Simulation summary

DFT-r2SCAN run on CuCo32B31 in No. 6, no spin finished: calculated density = 7.71 g/cm^3, atomisation energy per atom = 5.65 eV atom⁻¹, density of states at the Fermi level = 0.319 per eV per atom
DFT-PBEsol run on Sn6Fe6Lu in No. 191 finished: calculated density = 9.50 g/cm^3, energy relative to the most stable decomposition products = 16 meV atom⁻¹, density of states at the Fermi level = 0.55 per eV per atom
DFT-r2SCAN run on NiPrGe3 in No. 65 finished: calculated density = 7.32 g/cm^3, energy relative to the most stable decomposition products = 5 meV atom⁻¹, density of states at the Fermi level = 0.27 per eV per atom
DFT-PBEsol run on Mo2Zn3O9 in No. 11 finished: calculated density = 4.30 g/cm^3, energy relative to the most stable decomposition products = 13 meV atom⁻¹
DFT-r2SCAN run on Mg6Ba2Si3 in No. 189 finished: calculated density = 2.93 g/cm^3, energy relative to the most stable decomposition products = 49 meV atom⁻¹, atomisation energy per atom = 2.85 eV atom⁻¹, density of states at the Fermi level = 0.39 per eV per atom
DFT-r2SCAN run on Pd3CaSb2 in No. 12 finished: calculated density = 8.05 g/cm^3, energy relative to the most stable decomposition products = -10 meV atom⁻¹, atomisation energy per atom = 3.99 eV atom⁻¹, density of states at the Fermi level = 0.40 per eV per atom
DFT-r2SCAN run on Rh2CoSe4 in No. 12 finished: calculated density = 7.41 g/cm^3, energy relative to the most stable decomposition products = 34 meV atom⁻¹, atomisation energy per atom = 4.11 eV atom⁻¹, density of states at the Fermi level = 0.02 per eV per atom
DFT-r2SCAN run on In3AgZr4 in No. 139 finished: calculated density = 7.94 g/cm^3, energy relative to the most stable decomposition products = 25 meV atom⁻¹, atomisation energy per atom = 4.43 eV atom⁻¹, density of states at the Fermi level = 0.84 per eV per atom
r2SCANh run on Sr16ZrGe15O48 in Fm-3m finished: calculated density = 6.28 g/cm^3, energy relative to the most stable decomposition products = 73 meV atom⁻¹
optB86b-vdW run on InAsSe in No. 62 finished: calculated density = 5.58 g/cm^3, energy relative to the most stable decomposition products = 37 meV atom⁻¹
DFT-r2SCAN run on NaCl-type neodymium monobismuthide, no spin finished: calculated density = 8.52 g/cm^3, density of states at the Fermi level = 0.117 per eV per atom
DFT-r2SCAN run on GaRh3 in No. 139 finished: calculated density = 11.43 g/cm^3, energy relative to the most stable decomposition products = 14 meV atom⁻¹, atomisation energy per atom = 5.14 eV atom⁻¹, density of states at the Fermi level = 0.58 per eV per atom
r2SCAN+D4 run on NbTe5 in No. 11 finished: calculated density = 6.21 g/cm^3, density of states at the Fermi level = 0.377 per eV per atom
r2SCAN+rVV10 run on Ni2Te4I in C2 finished: calculated density = 6.85 g/cm^3, energy relative to the most stable decomposition products = 57 meV atom⁻¹, atomisation energy per atom = 3.22 eV atom⁻¹, density of states at the Fermi level = 0.25 per eV per atom
DFT-r2SCAN run on VRh3 in Pm-3m finished: calculated density = 11.11 g/cm^3, energy relative to the most stable decomposition products = 9 meV atom⁻¹, atomisation energy per atom = 5.64 eV atom⁻¹, density of states at the Fermi level = 0.52 per eV per atom
DFT-r2SCAN run on Nb2ZrC3 in No. 164 finished: calculated density = 7.34 g/cm^3, energy relative to the most stable decomposition products = 5 meV atom⁻¹, atomisation energy per atom = 7.68 eV atom⁻¹, density of states at the Fermi level = 0.27 per eV per atom
r2SCAN+rVV10 run on NbIn31Te16Se32 in No. 8 finished: calculated density = 5.04 g/cm^3, energy relative to the most stable decomposition products = 37 meV atom⁻¹, atomisation energy per atom = 3.26 eV atom⁻¹
DFT-r2SCAN run on OsNiTi in No. 194 finished: calculated density = 12.49 g/cm^3, energy relative to the most stable decomposition products = 107 meV atom⁻¹, atomisation energy per atom = 6.28 eV atom⁻¹, density of states at the Fermi level = 0.57 per eV per atom
r2SCAN+rVV10 run on CaIn2P2 in P63/mmc finished: calculated density = 4.49 g/cm^3, energy relative to the most stable decomposition products = -68 meV atom⁻¹, atomisation energy per atom = 3.69 eV atom⁻¹
DFT-r2SCAN run on WAu2O4 in No. 2 finished: calculated density = 10.19 g/cm^3, energy relative to the most stable decomposition products = 148 meV atom⁻¹, atomisation energy per atom = 4.95 eV atom⁻¹
DFT-r2SCAN run on In2CuPSe2 in No. 119 finished: calculated density = 5.35 g/cm^3, energy relative to the most stable decomposition products = 7 meV atom⁻¹, atomisation energy per atom = 3.35 eV atom⁻¹
r2SCAN0 run on Hf7MnO16 in No. 1 finished: calculated density = 9.66 g/cm^3, energy relative to the most stable decomposition products = 46 meV atom⁻¹
r2SCAN+rVV10 run on Ca5Sb3 in No. 193 finished: calculated density = 3.85 g/cm^3, energy relative to the most stable decomposition products = 9 meV atom⁻¹, atomisation energy per atom = 3.62 eV atom⁻¹, density of states at the Fermi level = 0.09 per eV per atom
DFT-r2SCAN run on Zr2HfN2 in No. 71 finished: calculated density = 8.96 g/cm^3, energy relative to the most stable decomposition products = 44 meV atom⁻¹, atomisation energy per atom = 7.04 eV atom⁻¹, density of states at the Fermi level = 0.43 per eV per atom
DFT-PBEsol run on ZrSc in No. 187 finished: calculated density = 4.95 g/cm^3, energy relative to the most stable decomposition products = 28 meV atom⁻¹, density of states at the Fermi level = 1.75 per eV per atom
DFT-r2SCAN run on alpha-MnAs in P63/mmc finished: calculated density = 6.22 g/cm^3, energy relative to the most stable decomposition products = -66 meV atom⁻¹, atomisation energy per atom = 3.50 eV atom⁻¹, density of states at the Fermi level = 0.40 per eV per atom; vs measured: density = 6.18 g/cm³
DFT-r2SCAN run on PtNdSi in No. 109 finished: calculated density = 9.53 g/cm^3, energy relative to the most stable decomposition products = -59 meV atom⁻¹, density of states at the Fermi level = 0.66 per eV per atom
r2SCAN+rVV10 run on GdAgNa2Br6 in No. 148 finished: calculated density = 4.49 g/cm^3, energy relative to the most stable decomposition products = 26 meV atom⁻¹, atomisation energy per atom = 3.49 eV atom⁻¹
DFT-r2SCAN run on SnPt2Y in No. 194 finished: calculated density = 12.30 g/cm^3, energy relative to the most stable decomposition products = -32 meV atom⁻¹, atomisation energy per atom = 5.77 eV atom⁻¹, density of states at the Fermi level = 0.44 per eV per atom
r2SCAN+rVV10 run on Sb16Te3 in No. 166 finished: calculated density = 6.55 g/cm^3, energy relative to the most stable decomposition products = 2 meV atom⁻¹, atomisation energy per atom = 2.78 eV atom⁻¹, density of states at the Fermi level = 0.05 per eV per atom
DFT-r2SCAN run on HfMoO4 in Cmmm finished: calculated density = 7.77 g/cm^3, atomisation energy per atom = 6.72 eV atom⁻¹
DFT-r2SCAN run on Al3SrSi in No. 107 finished: calculated density = 3.08 g/cm^3, energy relative to the most stable decomposition products = 51 meV atom⁻¹, atomisation energy per atom = 3.71 eV atom⁻¹, density of states at the Fermi level = 0.33 per eV per atom